{"compound": "Li2RbBN2", "space_group": "I4/mmm", "system": "in the KLi2BN2 lattice", "method": "HSE06", "calculated Eg [eV]": 4.72}
{"compound": "OsNbP", "space_group": "F-43m", "method": "revTPSS", "remark": "doubtful: the gap is so narrow that the bands may be crossed or inverted", "calculated Eg [eV]": 0.14}
{"compound": "Ru2ZrSi", "space_group": "Fm-3m", "method": "BLYP", "remark": "doubtful: the gap is so narrow that the bands may be crossed or inverted", "calculated Eg [eV]": 0.09}
{"compound": "Au2S", "space_group": "Pn-3m", "method": "LDA", "remark": "doubtful: the result may owe much to the strain of another method's geometry", "calculated Eg [eV]": 1.93}
{"compound": "AlNaPH", "space_group": "P63mc", "method": "r2SCAN0", "calculated Eg [eV]": 4.08}
{"compound": "AlPtCa", "space_group": "P-62m", "method": "HSE06", "calculated Eg [eV]": 0.00}
{"compound": "Pd2LaCaAs2", "space_group": "P-3m1", "system": "+3.6% strain applied along the [11-20] axis", "method": "PBEsol", "calculated Eg [eV]": 0.00}
{"compound": "Al5AsSb4", "space_group": "I-4m2", "method": "HISS+SOC", "calculated Eg [eV]": 1.61}
{"compound": "RbCs2I3", "space_group": "P-3m1", "system": "in the Cs2RbBr3 lattice", "method": "HSE06", "calculated Eg [eV]": 5.21}
{"compound": "Ir2HfSc2", "space_group": "P-3m1", "system": "+0.75% strain applied along the [11-20] axis", "method": "HSE06", "calculated Eg [eV]": 0.00}
{"compound": "MgNiAl2", "space_group": "Cmcm", "method": "PBEsol+DMFT", "calculated Eg [eV]": 0.00}
{"compound": "TiPd2In", "space_group": "Fm-3m", "method": "LAK", "calculated Eg [eV]": 0.00}
{"compound": "SnCeO4", "space_group": "P4/mmm", "method": "HISS", "calculated Eg [eV]": 2.88}
{"compound": "Bi2Au2O2SSe", "space_group": "P4mm", "method": "LDA+U", "calculated Eg [eV]": 0.00}
{"compound": "AlBP2", "space_group": "P3m1", "system": "P = 5 GPa", "method": "LDA", "calculated Eg [eV]": 0.35}
{"compound": "AlPSiSe", "space_group": "P3m1", "system": "in the AlAsSiSe lattice", "method": "RS-DDH", "calculated Eg [eV]": 1.45}
{"compound": "TlMgRbF4", "space_group": "I4mm", "method": "HSE12", "calculated Eg [eV]": 5.71}
{"compound": "CaLa2SnN", "space_group": "P4/mmm", "method": "LDA", "calculated Eg [eV]": 0.00}
{"compound": "Ga2Al2NP3", "space_group": "C2", "method": "DD-RSH-CAM", "calculated Eg [eV]": 1.79}
{"compound": "AuAg3TeSe", "space_group": "R3", "system": "biaxially strained by +1.6% in the (0001) plane", "method": "HLE16", "calculated Eg [eV]": 1.02}
{"compound": "Pt3Mo5", "space_group": "Cmmm", "method": "HSE06", "calculated Eg [eV]": 0.00}
{"compound": "rhombohedral germanium telluride", "system": "shear strain of +2.25% between the [0001] and [1-100] directions", "method": "HSE06", "calculated Eg [eV]": 0.69, "experiment": "unstrained GeTe (R3m): optical gap 0.5 eV"}
{"compound": "Ga2ZnSiO6", "space_group": "P-3m1", "system": "in the ZnGa2GeO6 lattice", "method": "HISS", "calculated Eg [eV]": 3.01}
{"compound": "Y2KF7", "space_group": "Cmmm", "system": "in the KSc2F7 lattice", "method": "DD-r2SCANH+SOC", "calculated Eg [eV]": 11.66}